## sapphire (alumina), Cu interstitial next to a Mg substitutional on Al, spin-1/2 center with charge -1 and roughly C3 symmetry
HSE06 results
remark: this charge is never the stable one
net spin magnetization summed over all Al sites: 0.32 electrons
net spin magnetization summed over all Cu sites: 0.22 electrons
net spin magnetization summed over all Mg sites: 0.00 electrons
net spin magnetization summed over all O sites: 0.45 electrons